Simulation summary

compound	symmetry	functional	result
La2Pt4CuZn3 intermetallic	P-4m2	r2SCAN meta-GGA	PDOS(EF) of lanthanum 5d orbitals per eV per atom of La 0.71; PDOS(EF) of lanthanum 4f orbitals per eV per atom of La 0.081; PDOS(EF) of platinum 5d orbitals per eV per atom of Pt 0.18; PDOS(EF) of copper 3d orbitals per eV per atom of Cu 0.097; PDOS(EF) of zinc 3d orbitals per eV per atom of Zn 0.011
RuPdAl2 intermetallic	P4/mmm	r2SCAN meta-GGA	PDOS(EF) of ruthenium 4d orbitals per eV per atom of Ru 0.29; PDOS(EF) of palladium 4d orbitals per eV per atom of Pd 0.10; PDOS(EF) of aluminum 3p orbitals per eV per atom of Al 0.12
LaMg4Ir2 intermetallic	P42/mnm	r2SCAN meta-GGA	PDOS(EF) of lanthanum 5d orbitals per eV per atom of La 0.44; PDOS(EF) of lanthanum 4f orbitals per eV per atom of La 0.063; PDOS(EF) of iridium 5d orbitals per eV per atom of Ir 0.24
WFeAl intermetallic	I4mm	r2SCAN meta-GGA	PDOS(EF) of tungsten 5d orbitals per eV per atom of W 0.59; PDOS(EF) of iron 3d orbitals per eV per atom of Fe 0.48; PDOS(EF) of aluminum 3p orbitals per eV per atom of Al 0.10
Ca5RhPd2 intermetallic	Pbam	r2SCAN meta-GGA	PDOS(EF) of calcium 3d orbitals per eV per atom of Ca 0.37; PDOS(EF) of rhodium 4d orbitals per eV per atom of Rh 0.19; PDOS(EF) of palladium 4d orbitals per eV per atom of Pd 0.084
Sr8In2Al intermetallic	Immm	r2SCAN meta-GGA	PDOS(EF) of strontium 4d orbitals per eV per atom of Sr 0.52; PDOS(EF) of indium 5s orbitals per eV per atom of In 0.015; PDOS(EF) of indium 5p orbitals per eV per atom of In 0.23; PDOS(EF) of aluminum 3p orbitals per eV per atom of Al 0.30
K3Na2AlF9	P-3m1	r2SCAN meta-GGA	PDOS(EF) of aluminum 3p orbitals per eV per atom of Al 0.00; PDOS(EF) of fluorine 2p orbitals per eV per atom of F 0.40
ScTi4Zn5 intermetallic	P4/mmm	r2SCAN meta-GGA	PDOS(EF) of scandium 3d orbitals per eV per atom of Sc 0.51; PDOS(EF) of titanium 3d orbitals per eV per atom of Ti 0.64; PDOS(EF) of zinc 3d orbitals per eV per atom of Zn 0.008
Mg14CuSn intermetallic	P-6m2	r2SCAN meta-GGA	PDOS(EF) of copper 3d orbitals per eV per atom of Cu 0.068; PDOS(EF) of tin 5s orbitals per eV per atom of Sn 0.050; PDOS(EF) of tin 5p orbitals per eV per atom of Sn 0.52
Ti6MnSb2 (titanium manganese antimonide)	P-62m	r2SCAN meta-GGA	PDOS(EF) of titanium 3d orbitals per eV per atom of Ti 0.87; PDOS(EF) of manganese 3d orbitals per eV per atom of Mn 0.58; PDOS(EF) of antimony 5s orbitals per eV per atom of Sb 0.003; PDOS(EF) of antimony 5p orbitals per eV per atom of Sb 0.050
TiV3C (titanium vanadium carbide)	Pnma	r2SCAN meta-GGA	PDOS(EF) of titanium 3d orbitals per eV per atom of Ti 0.82; PDOS(EF) of vanadium 3d orbitals per eV per atom of V 0.72; PDOS(EF) of carbon 2p orbitals per eV per atom of C 0.075
V2PdC	R-3m	r2SCAN meta-GGA	PDOS(EF) of vanadium 3d orbitals per eV per atom of V 1.00; PDOS(EF) of palladium 4d orbitals per eV per atom of Pd 0.40; PDOS(EF) of carbon 2p orbitals per eV per atom of C 0.045
Sc2Au2Zn intermetallic	P4/mbm	r2SCAN meta-GGA	PDOS(EF) of scandium 3d orbitals per eV per atom of Sc 1.27; PDOS(EF) of gold 5d orbitals per eV per atom of Au 0.074; PDOS(EF) of zinc 3d orbitals per eV per atom of Zn 0.008
PrNi2Si2 (praseodymium nickel silicide)	I4/mmm	r2SCAN meta-GGA	PDOS(EF) of praseodymium 5d orbitals per eV per atom of Pr 0.70; PDOS(EF) of nickel 3d orbitals per eV per atom of Ni 0.75; PDOS(EF) of silicon 3p orbitals per eV per atom of Si 0.33
CaYMgAg intermetallic	P4mm	r2SCAN meta-GGA	PDOS(EF) of calcium 3d orbitals per eV per atom of Ca 0.62; PDOS(EF) of yttrium 4d orbitals per eV per atom of Y 0.94; PDOS(EF) of silver 4d orbitals per eV per atom of Ag 0.039
Ba2Ir2Ga intermetallic	C2/c	r2SCAN meta-GGA	PDOS(EF) of barium 5d orbitals per eV per atom of Ba 0.25; PDOS(EF) of iridium 5d orbitals per eV per atom of Ir 0.37; PDOS(EF) of gallium 4s orbitals per eV per atom of Ga 0.055; PDOS(EF) of gallium 4p orbitals per eV per atom of Ga 0.54
Y13In2	P-1	r2SCAN meta-GGA	PDOS(EF) of yttrium 4d orbitals per eV per atom of Y 0.77; PDOS(EF) of indium 5s orbitals per eV per atom of In 0.020; PDOS(EF) of indium 5p orbitals per eV per atom of In 0.31
VIrPd2 intermetallic	Amm2	r2SCAN meta-GGA	PDOS(EF) of vanadium 3d orbitals per eV per atom of V 0.86; PDOS(EF) of iridium 5d orbitals per eV per atom of Ir 0.74; PDOS(EF) of palladium 4d orbitals per eV per atom of Pd 0.53
La5SiBi2	Pnma	r2SCAN+rVV10	PDOS(EF) of lanthanum 5d orbitals per eV per atom of La 0.83; PDOS(EF) of lanthanum 4f orbitals per eV per atom of La 0.068; PDOS(EF) of silicon 3p orbitals per eV per atom of Si 0.14; PDOS(EF) of bismuth 6s orbitals per eV per atom of Bi 0.007; PDOS(EF) of bismuth 6p orbitals per eV per atom of Bi 0.077
Mg3Sn5 intermetallic	Cmmm	r2SCAN meta-GGA	PDOS(EF) of tin 5s orbitals per eV per atom of Sn 0.072; PDOS(EF) of tin 5p orbitals per eV per atom of Sn 0.47
NbV3Ga2C2	P3m1	r2SCAN meta-GGA	PDOS(EF) of niobium 4d orbitals per eV per atom of Nb 0.63; PDOS(EF) of vanadium 3d orbitals per eV per atom of V 1.16; PDOS(EF) of gallium 4s orbitals per eV per atom of Ga 0.003; PDOS(EF) of gallium 4p orbitals per eV per atom of Ga 0.15; PDOS(EF) of carbon 2p orbitals per eV per atom of C 0.054
Li2Tm3Ge3 (lithium thulium germanide)	Cmcm	r2SCAN meta-GGA	PDOS(EF) of thulium 5d orbitals per eV per atom of Tm 0.35; PDOS(EF) of germanium 4s orbitals per eV per atom of Ge 0.010; PDOS(EF) of germanium 4p orbitals per eV per atom of Ge 0.18
Cs3Fe2I8 (cesium iron iodide)	C2/m	r2SCAN+U+rVV10	PDOS(EF) of iron 3d orbitals per eV per atom of Fe 0.65; PDOS(EF) of iodine 5p orbitals per eV per atom of I 0.15
Ca3Rh4P4 (calcium rhodium phosphide)	Immm	r2SCAN meta-GGA	PDOS(EF) of calcium 3d orbitals per eV per atom of Ca 0.23; PDOS(EF) of rhodium 4d orbitals per eV per atom of Rh 0.46; PDOS(EF) of phosphorus 3p orbitals per eV per atom of P 0.35
LaRu2B2 (lanthanum ruthenium boride)	Fddd	r2SCAN meta-GGA	PDOS(EF) of lanthanum 5d orbitals per eV per atom of La 0.25; PDOS(EF) of lanthanum 4f orbitals per eV per atom of La 0.065; PDOS(EF) of ruthenium 4d orbitals per eV per atom of Ru 0.50; PDOS(EF) of boron 2p orbitals per eV per atom of B 0.18
LiBaAgAs2 (lithium barium silver arsenide)	I-4m2	r2SCAN meta-GGA	PDOS(EF) of barium 5d orbitals per eV per atom of Ba 0.11; PDOS(EF) of silver 4d orbitals per eV per atom of Ag 0.029; PDOS(EF) of arsenic 4s orbitals per eV per atom of As 0.018; PDOS(EF) of arsenic 4p orbitals per eV per atom of As 0.15
YPd5Ag2 intermetallic	I4/mmm	r2SCAN meta-GGA	PDOS(EF) of yttrium 4d orbitals per eV per atom of Y 0.32; PDOS(EF) of palladium 4d orbitals per eV per atom of Pd 0.24; PDOS(EF) of silver 4d orbitals per eV per atom of Ag 0.057
Co4Ir3 intermetallic	I4/mmm	r2SCAN meta-GGA	PDOS(EF) of cobalt 3d orbitals per eV per atom of Co 0.96; PDOS(EF) of iridium 5d orbitals per eV per atom of Ir 0.81
Mn3Nb(PO4)6	R3	r2SCAN+U	PDOS(EF) of manganese 3d orbitals per eV per atom of Mn 0.083; PDOS(EF) of niobium 4d orbitals per eV per atom of Nb 0.010; PDOS(EF) of phosphorus 3p orbitals per eV per atom of P 0.004; PDOS(EF) of oxygen 2p orbitals per eV per atom of O 0.49
SrAl2Sn2 intermetallic	I4/mmm	r2SCAN meta-GGA	PDOS(EF) of strontium 4d orbitals per eV per atom of Sr 0.18; PDOS(EF) of aluminum 3p orbitals per eV per atom of Al 0.25; PDOS(EF) of tin 5s orbitals per eV per atom of Sn 0.063; PDOS(EF) of tin 5p orbitals per eV per atom of Sn 0.32
La4SnSbS2	P2/m	r2SCAN+rVV10	PDOS(EF) of sulfur 3p orbitals per eV per atom of S 0.049
Y2PdGa7 intermetallic	P4mm	r2SCAN meta-GGA	PDOS(EF) of yttrium 4d orbitals per eV per atom of Y 0.34; PDOS(EF) of palladium 4d orbitals per eV per atom of Pd 0.11; PDOS(EF) of gallium 4s orbitals per eV per atom of Ga 0.039; PDOS(EF) of gallium 4p orbitals per eV per atom of Ga 0.15